{"formula": "cubic I6Rb2Re", "sg": "Fm-3m", "xc": "DFT (r2SCAN)", "remark": "not the ground state", "net magnetization [μB/atom]": 0.33}
{"formula": "cubic Al2FeRu", "sg": "Fm-3m", "case": "(110) surface plane, 8.3 Å slab", "xc": "MS-PBEl", "net magnetization [μB/atom]": 0.42}
{"formula": "TaCo6Al5", "sg": "Cmmm", "xc": "hybrid DFT (HSE06)", "net magnetization [μB/atom]": 0.32}
{"formula": "monoclinic Al4Co3Ni2Ru3", "sg": "P2/m", "case": "(100) surface plane, 12.1 Å slab", "xc": "DFT (PBEsol)", "net magnetization [μB/atom]": 0.24}
{"formula": "orthorhombic FeGaMnNi5", "sg": "Amm2", "xc": "DFT (PBEsol)", "net magnetization [μB/atom]": 0.89}
{"formula": "rhombohedral Ca2Ni9Sr", "sg": "R-3m", "xc": "DFT (PBEsol)", "net magnetization [μB/atom]": 0.19}
{"formula": "tetragonal BaFe2Si2", "sg": "I4/mmm", "case": "(101) surface plane, 3.8 Å slab", "xc": "hybrid DFT (HSE06)", "net magnetization [μB/atom]": 0.85}
{"formula": "InTi5", "case": "thin film exposing the (010) face, thickness ≈ 12 Å, Zr substituted for the outermost Ti", "xc": "DFT (PBEsol)", "net magnetization [μB/atom]": 0.07}
{"formula": "FeRh5Ga4", "sg": "P4/mmm", "xc": "r2SCAN+rVV10", "net magnetization [μB/atom]": 0.43}
{"formula": "MgSe3Y2", "case": "thin film exposing the (001) face, film thickness ~9 Å, plane indexed on the ordered lattice, Dy replacing the outermost Y atoms", "xc": "PBEsol+SOC", "net magnetization [μB/atom]": 1.44}
{"formula": "tetragonal antiperovskite AsCr3N", "case": "(100) surface plane, 5.3 Å slab", "xc": "r2SCAN+rVV10", "remark": "doubtful: the cells may be in different spin or electronic states, so their differences needn't come from the stated change", "net magnetization [μB/atom]": 0.80}
{"formula": "rhombohedral Fe3Ni", "sg": "R-3m", "case": "(0001) surface plane, 6.5 Å slab", "xc": "hybrid DFT (HSE06)", "net magnetization [μB/atom]": 2.46}
{"formula": "tetragonal Ir2NiO6", "sg": "P42/mnm", "case": "(100) surface plane, 4.4 Å slab", "xc": "DFT (r2SCAN)", "net magnetization [μB/atom]": 0.36}
{"formula": "monoclinic MnPd5", "sg": "C2/m", "xc": "OFR2", "remark": "not the ground state", "net magnetization [μB/atom]": 0.84}
{"formula": "orthorhombic AsBaNiPV", "sg": "C2221", "xc": "SOGGA", "net magnetization [μB/atom]": 0.20}
{"formula": "Pd3Rh2", "case": "thin film exposing the (0001) face, approximately 11 Å thick, {111} in cubic notation, with cobalt replacing the outermost rhodium", "xc": "DFT-LDA", "net magnetization [μB/atom]": 0.97}
{"formula": "cubic FeMnTa2", "sg": "Fm-3m", "case": "(110) surface plane, 4.3 Å slab", "xc": "LDA (VWN)", "net magnetization [μB/atom]": 0.24}
{"formula": "Ag2RuBr6", "sg": "R-3", "case": "sheet, 2 layers", "xc": "HSE06+D3(BJ)", "net magnetization [μB/atom]": 0.22}
{"formula": "rhombohedral FeNi3Pt3", "sg": "R3m", "case": "(11-20) surface plane, 6.6 Å slab", "xc": "DFT (PBEsol)", "remark": "doubtful: the cell isn't fully relaxed", "net magnetization [μB/atom]": 0.87}
{"formula": "triclinic Co3FeNi2", "sg": "P-1", "xc": "DFT (r2SCAN)", "net magnetization [μB/atom]": 1.63}
{"formula": "tetragonal FePt4", "sg": "I4/m", "case": "(110) surface plane, 13.0 Å slab", "xc": "HISS", "remark": "doubtful: the cells may be in different spin or electronic states, so their differences needn't come from the stated change", "net magnetization [μB/atom]": 1.10}
{"formula": "monoclinic neodymium dioxide (NdO2)", "sg": "C2/m", "xc": "TASK", "net magnetization [μB/atom]": 1.00}
{"formula": "CrIr2Rh", "sg": "Ama2", "xc": "DFT-LDA", "net magnetization [μB/atom]": 0.06}
{"formula": "orthorhombic Fe3N2", "sg": "Pnma", "xc": "hybrid DFT (HSE06)", "net magnetization [μB/atom]": 1.96}
{"formula": "Al8W3", "case": "thin film exposing the (100) face, approximately 13 Å in thickness, {320}-oriented in the parent tetragonal frame, cobalt in place of the outermost aluminum", "xc": "DFT (PBEsol)", "net magnetization [μB/atom]": 0.08}
{"formula": "CoIr2Zn", "case": "thin film exposing the (110) face, thickness ≈ 8 Å, Fe substituted for the outermost Co", "xc": "N12", "net magnetization [μB/atom]": 0.53}
{"formula": "orthorhombic FeIr4Ru", "sg": "Pmmm", "xc": "TASK", "net magnetization [μB/atom]": 0.48}
{"formula": "FePtCu", "sg": "Imm2", "xc": "DFT (r2SCAN)", "net magnetization [μB/atom]": 1.18}
{"formula": "MnS2O6F2", "sg": "P-3", "case": "sheet, 2 layers", "xc": "HISS", "net magnetization [μB/atom]": 0.45}
{"formula": "TaNbCr3Co", "sg": "P2/m", "xc": "BEEF-vdW", "net magnetization [μB/atom]": 0.28}
{"formula": "Mn2SbVO6", "sg": "P21/c", "case": "(010) surface, 5.4 Å film", "xc": "DFT (r2SCAN)", "remark": "not the ground state", "net magnetization [μB/atom]": 1.00}
{"formula": "orthorhombic Ag3Co3Ni2", "sg": "Cmmm", "xc": "vdW-DF-C09", "net magnetization [μB/atom]": 0.77}